DFT results

* diffusion of the N vacancy along the (10-11) twin boundary in WC-type TaN: RPBE (remark: not checked against measurements) defect segregation energy, E_seg, from the TaN bulk to the boundary (negative for attraction) -1.23 eV